Relaxed structures from a DFT study of these cases, among others:
- the reaction OH(surface) + HCl(g) → Cl(surface) + H2O(g) on Si(111), with one OH on each top Si atom, after replacing 0.9 OH per nm² by Cl
- the reaction OH(surface) + 1/2 Cl2(g) → Cl(surface) + 1/2 O2(g) + 1/2 H2(g) on Si(111), with one OH on each top Si atom, after replacing 0.9 OH per nm² by Cl
- the removal of one surface atom as SiCl(g) on Si(111), with one OH on each top Si atom, after replacing 0.9 OH per nm² by Cl
- the removal of one surface atom as Si(g) on Si(111), with one OH on each top Si atom
- the reaction OH(surface) + HCl(g) → Cl(surface) + H2O(g) on Si(111), with one OH on each top Si atom, after replacing 2.6 OH per nm² by Cl
- the reaction OH(surface) + 1/2 Cl2(g) → Cl(surface) + 1/2 O2(g) + 1/2 H2(g) on Si(111), with one OH on each top Si atom, after replacing 2.6 OH per nm² by Cl
- the removal of one surface atom as SiCl(g) on Si(111), with one OH on each top Si atom, after replacing 2.6 OH per nm² by Cl
- the removal of one surface atom as SiCl2(g) on Si(111), with one OH on each top Si atom, after replacing 2.6 OH per nm² by Cl

They can include metastable forms and reference structures, such as a clean host or a free molecule. Learned potentials proposed many of the starting structures, and made any amorphous part.

The starting surface (H18O9Si54), relaxed in r2SCAN+rVV10 with the first 27 atoms held:
81
Lattice="11.531 0 0 -5.7655 9.9861 0 0 0 30" pbc="T T F"
H 1.922 1.11 2
H 5.765 1.11 2
H 9.609 1.11 2
H 0 4.439 2
H 3.843 4.439 2
H 7.687 4.439 2
H -1.922 7.767 2
H 1.922 7.767 2
H 5.765 7.767 2
Si 1.922 1.11 3.495
Si 5.765 1.11 3.495
Si 9.609 1.11 3.495
Si 0 4.438 3.495
Si 3.844 4.438 3.495
Si 7.687 4.438 3.495
Si -1.922 7.767 3.495
Si 1.922 7.767 3.495
Si 5.766 7.767 3.495
Si 0 0 4.28
Si 3.844 0 4.28
Si 7.687 0 4.28
Si -1.922 3.329 4.28
Si 1.922 3.329 4.28
Si 5.766 3.329 4.28
Si -3.844 6.657 4.28
Si 0 6.657 4.28
Si 3.844 6.657 4.28
Si -0.001 0.002 6.628
Si 3.843 0.002 6.628
Si 7.687 0.001 6.628
Si -1.921 3.33 6.628
Si 1.922 3.33 6.628
Si 5.765 3.33 6.628
Si -3.844 6.658 6.628
Si 0 6.659 6.628
Si 3.844 6.659 6.628
Si 0.001 2.22 7.413
Si 3.843 2.22 7.415
Si 7.687 2.22 7.409
Si -1.922 5.549 7.412
Si 1.922 5.549 7.412
Si 5.766 5.549 7.412
Si -3.844 8.877 7.41
Si -0.001 8.878 7.412
Si 3.843 8.878 7.414
Si 0 2.192 9.767
Si 3.844 2.192 9.77
Si 7.688 2.191 9.76
Si -1.921 5.52 9.766
Si 1.923 5.521 9.766
Si 5.766 5.52 9.766
Si -3.845 8.848 9.762
Si -0.003 8.849 9.765
Si 3.842 8.85 9.769
Si 1.922 1.073 10.541
Si 5.768 1.076 10.541
Si 9.608 1.078 10.542
Si 0.001 4.405 10.542
Si 3.845 4.406 10.543
Si 7.688 4.402 10.54
Si -1.925 7.733 10.54
Si 1.919 7.734 10.542
Si 5.765 7.733 10.541
O 1.921 0.947 12.207
O 5.78 0.961 12.208
O 9.603 0.971 12.209
O 0.002 4.292 12.209
O 3.847 4.295 12.209
O 7.69 4.278 12.207
O -1.932 7.618 12.207
O 1.912 7.619 12.209
O 5.768 7.616 12.208
H 1.92 1.785 12.683
H 5.807 1.803 12.676
H 9.589 1.815 12.673
H 0.015 5.134 12.676
H 3.861 5.138 12.676
H 7.702 5.117 12.68
H -1.96 8.46 12.676
H 1.884 8.46 12.677
H 5.77 8.458 12.678

The surface at one coverage (ClH17O8Si54), relaxed in r2SCAN+rVV10 with the first 27 atoms held:
80
Lattice="11.531 0 0 -5.7655 9.9861 0 0 0 30" pbc="T T F"
H 1.922 1.11 2
H 5.765 1.11 2
H 9.609 1.11 2
H 0 4.439 2
H 3.843 4.439 2
H 7.687 4.439 2
H -1.922 7.767 2
H 1.922 7.767 2
H 5.765 7.767 2
Si 1.922 1.11 3.495
Si 5.765 1.11 3.495
Si 9.609 1.11 3.495
Si 0 4.438 3.495
Si 3.844 4.438 3.495
Si 7.687 4.438 3.495
Si -1.922 7.767 3.495
Si 1.922 7.767 3.495
Si 5.766 7.767 3.495
Si 0 0 4.28
Si 3.844 0 4.28
Si 7.687 0 4.28
Si -1.922 3.329 4.28
Si 1.922 3.329 4.28
Si 5.766 3.329 4.28
Si -3.844 6.657 4.28
Si 0 6.657 4.28
Si 3.844 6.657 4.28
Si -1.921 3.33 6.63
Si 1.92 3.328 6.628
Si 5.768 3.33 6.619
Si -3.841 6.658 6.629
Si -0.003 6.654 6.629
Si 3.84 6.661 6.628
Si -1.924 9.984 6.629
Si 1.924 9.984 6.628
Si 5.763 9.984 6.633
Si -0.001 2.217 7.419
Si 3.849 2.222 7.398
Si 7.686 2.219 7.402
Si -1.923 5.547 7.425
Si 1.921 5.547 7.412
Si 5.764 5.548 7.397
Si -3.846 8.876 7.425
Si 0 8.875 7.407
Si 3.843 8.877 7.427
Si 3.877 2.237 9.747
Si 7.703 2.236 9.75
Si 5.785 5.56 9.741
Si 0.004 2.234 9.779
Si -1.905 5.557 9.784
Si 1.942 5.56 9.765
Si -3.829 8.871 9.787
Si 0.022 8.887 9.757
Si 3.862 8.891 9.787
Si 1.952 1.128 10.481
Si 5.796 1.12 10.535
Si 3.874 4.457 10.533
Si 7.7 4.453 10.541
Si 1.943 7.779 10.548
Si 9.615 1.13 10.56
Si 0.032 4.455 10.555
Si -1.886 7.784 10.554
Si 5.78 7.765 10.559
O 5.908 1.177 12.199
O 9.664 1.236 12.218
O 0.156 4.506 12.217
O 3.999 4.524 12.197
O 7.768 4.505 12.205
O 5.881 7.749 12.218
O 2.023 7.831 12.213
O -1.758 7.866 12.215
Cl 2.062 1.197 12.586
H 5.196 0.739 12.678
H 8.908 0.862 12.685
H -0.484 3.972 12.701
H 3.271 4.122 12.684
H 7.013 4.12 12.664
H 5.159 7.307 12.678
H 1.278 7.436 12.679
H -2.51 7.523 12.711

The surface at one coverage (Cl3H15O6Si54), relaxed in r2SCAN+rVV10 with the first 27 atoms held:
78
Lattice="11.531 0 0 -5.7655 9.9861 0 0 0 30" pbc="T T F"
H 1.922 1.11 2
H 5.765 1.11 2
H 9.609 1.11 2
H 0 4.439 2
H 3.843 4.439 2
H 7.687 4.439 2
H -1.922 7.767 2
H 1.922 7.767 2
H 5.765 7.767 2
Si 1.922 1.11 3.495
Si 5.765 1.11 3.495
Si 9.609 1.11 3.495
Si 0 4.438 3.495
Si 3.844 4.438 3.495
Si 7.687 4.438 3.495
Si -1.922 7.767 3.495
Si 1.922 7.767 3.495
Si 5.766 7.767 3.495
Si 0 0 4.28
Si 3.844 0 4.28
Si 7.687 0 4.28
Si -1.922 3.329 4.28
Si 1.922 3.329 4.28
Si 5.766 3.329 4.28
Si -3.844 6.657 4.28
Si 0 6.657 4.28
Si 3.844 6.657 4.28
Si 3.843 0.004 6.624
Si 7.692 0 6.63
Si 11.525 0 6.63
Si -1.923 3.333 6.624
Si 1.926 3.329 6.631
Si 5.76 3.329 6.63
Si -3.839 6.658 6.63
Si -0.006 6.658 6.631
Si 3.843 6.661 6.624
Si -0.002 2.223 7.404
Si 3.843 2.214 7.43
Si 7.688 2.224 7.404
Si -1.922 5.542 7.43
Si 1.922 5.552 7.405
Si 5.764 5.552 7.404
Si -3.843 8.881 7.404
Si -0.002 8.881 7.405
Si 3.843 8.871 7.429
Si 0.004 2.216 9.754
Si 3.843 2.189 9.793
Si 7.682 2.216 9.754
Si -1.923 5.518 9.793
Si 1.916 5.545 9.756
Si 5.769 5.545 9.754
Si 3.843 8.847 9.792
Si -3.848 8.874 9.754
Si 0.004 8.874 9.755
Si 9.608 1.097 10.488
Si 3.843 4.426 10.489
Si -1.922 7.754 10.489
Si 1.9 1.091 10.563
Si 5.786 1.092 10.564
Si 0.019 4.419 10.563
Si 7.665 4.42 10.563
Si 1.901 7.749 10.564
Si 5.786 7.749 10.563
O 1.804 0.969 12.215
O 5.88 0.971 12.216
O 0.112 4.294 12.215
O 7.57 4.296 12.215
O 1.808 7.627 12.216
O 5.88 7.627 12.216
Cl 9.608 1.061 12.582
Cl 3.844 4.391 12.583
Cl -1.923 7.718 12.582
H 1.575 1.775 12.691
H 6.109 1.778 12.691
H 0.327 5.102 12.695
H 7.341 5.102 12.692
H 1.59 8.436 12.693
H 6.108 8.434 12.691

The surface at one coverage (Cl6H12O3Si54), relaxed in r2SCAN+rVV10 with the first 27 atoms held:
75
Lattice="11.531 0 0 -5.7655 9.9861 0 0 0 30" pbc="T T F"
H 1.922 1.11 2
H 5.765 1.11 2
H 9.609 1.11 2
H 0 4.439 2
H 3.843 4.439 2
H 7.687 4.439 2
H -1.922 7.767 2
H 1.922 7.767 2
H 5.765 7.767 2
Si 1.922 1.11 3.495
Si 5.765 1.11 3.495
Si 9.609 1.11 3.495
Si 0 4.438 3.495
Si 3.844 4.438 3.495
Si 7.687 4.438 3.495
Si -1.922 7.767 3.495
Si 1.922 7.767 3.495
Si 5.766 7.767 3.495
Si 0 0 4.28
Si 3.844 0 4.28
Si 7.687 0 4.28
Si -1.922 3.329 4.28
Si 1.922 3.329 4.28
Si 5.766 3.329 4.28
Si -3.844 6.657 4.28
Si 0 6.657 4.28
Si 3.844 6.657 4.28
Si 0.001 -0.001 6.634
Si 3.84 0 6.623
Si 7.689 0.004 6.629
Si -1.921 3.328 6.634
Si 1.918 3.329 6.623
Si 5.767 3.332 6.629
Si -3.842 6.657 6.634
Si -0.004 6.658 6.623
Si 3.846 6.661 6.629
Si 0.003 2.219 7.422
Si 3.842 2.221 7.395
Si 7.686 2.22 7.423
Si -1.919 5.548 7.423
Si 1.92 5.55 7.395
Si 5.764 5.549 7.423
Si -3.841 8.876 7.423
Si -0.002 8.879 7.395
Si 3.842 8.878 7.424
Si 3.824 2.213 9.741
Si 1.903 5.541 9.741
Si -0.019 8.871 9.74
Si 0.003 2.228 9.779
Si 7.683 2.22 9.786
Si 5.761 5.548 9.786
Si -1.918 5.557 9.781
Si -3.841 8.885 9.78
Si 3.839 8.877 9.786
Si 5.745 1.105 10.503
Si 9.613 1.115 10.539
Si 3.823 4.433 10.503
Si 7.691 4.444 10.54
Si 1.901 7.762 10.503
Si 5.769 7.772 10.54
Si 1.912 1.116 10.572
Si -0.009 4.444 10.573
Si -1.931 7.774 10.573
O 1.845 1.214 12.22
O -0.075 4.538 12.22
O -1.997 7.873 12.22
Cl 5.641 1.077 12.581
Cl 9.625 1.131 12.607
Cl 3.72 4.406 12.581
Cl 7.702 4.459 12.608
Cl 1.795 7.735 12.581
Cl 5.781 7.788 12.607
H 2.54 0.773 12.721
H 0.617 4.091 12.72
H -1.296 7.441 12.721

The surface at one coverage (Cl9H9Si54), relaxed in r2SCAN+rVV10 with the first 27 atoms held:
72
Lattice="11.531 0 0 -5.7655 9.9861 0 0 0 30" pbc="T T F"
H 1.922 1.11 2
H 5.765 1.11 2
H 9.609 1.11 2
H 0 4.439 2
H 3.843 4.439 2
H 7.687 4.439 2
H -1.922 7.767 2
H 1.922 7.767 2
H 5.765 7.767 2
Si 1.922 1.11 3.495
Si 5.765 1.11 3.495
Si 9.609 1.11 3.495
Si 0 4.438 3.495
Si 3.844 4.438 3.495
Si 7.687 4.438 3.495
Si -1.922 7.767 3.495
Si 1.922 7.767 3.495
Si 5.766 7.767 3.495
Si 0 0 4.28
Si 3.844 0 4.28
Si 7.687 0 4.28
Si -1.922 3.329 4.28
Si 1.922 3.329 4.28
Si 5.766 3.329 4.28
Si -3.844 6.657 4.28
Si 0 6.657 4.28
Si 3.844 6.657 4.28
Si 0 0.001 6.629
Si 3.843 0.001 6.629
Si 7.687 0.001 6.629
Si -1.922 3.329 6.629
Si 1.922 3.329 6.629
Si 5.765 3.329 6.629
Si -3.844 6.658 6.629
Si 0 6.658 6.629
Si 3.843 6.658 6.629
Si 0 2.22 7.414
Si 3.843 2.22 7.414
Si 7.687 2.22 7.414
Si -1.922 5.548 7.414
Si 1.921 5.548 7.414
Si 5.765 5.548 7.414
Si -3.844 8.877 7.414
Si 0 8.877 7.414
Si 3.843 8.877 7.414
Si 0 2.219 9.77
Si 3.843 2.219 9.77
Si 7.687 2.219 9.77
Si -1.922 5.548 9.77
Si 1.921 5.548 9.77
Si 5.765 5.548 9.77
Si -3.844 8.876 9.77
Si 0 8.876 9.77
Si 3.843 8.876 9.77
Si 1.921 1.109 10.539
Si 5.765 1.109 10.539
Si 9.609 1.109 10.539
Si 0 4.438 10.539
Si 3.843 4.438 10.539
Si 7.687 4.438 10.539
Si -1.922 7.767 10.539
Si 1.921 7.767 10.539
Si 5.765 7.767 10.539
Cl 1.921 1.111 12.601
Cl 5.765 1.111 12.601
Cl 9.609 1.111 12.601
Cl 0 4.44 12.601
Cl 3.843 4.44 12.601
Cl 7.687 4.44 12.601
Cl -1.922 7.768 12.601
Cl 1.921 7.768 12.601
Cl 5.765 7.768 12.601
